A Zn atom (with a share of the trapped electrons; neighbours O at 1.97, 2.09 and 2.11 Å; nearest metal Ga at 2.49 Å; 1.76 Å from the defect) at an O vacancy (charge 0; the missing O was bonded to 1 In, 1 Ga and 1 Zn; nearest metals Ga at 1.4 Å, Zn at 1.8 Å, In at 2.2 Å, Zn at 3.0 Å and In at 3.5 Å) in low-density amorphous InGaZnO4 (5.24 g/cm³) was studied in HSE06 ΔSCF on r2SCAN geometries (remark: not checked against measurements; a learned potential made the glass), where its Zn 2p core-level binding energy shift relative to the Zn average in the defect-free film equals -0.23 eV.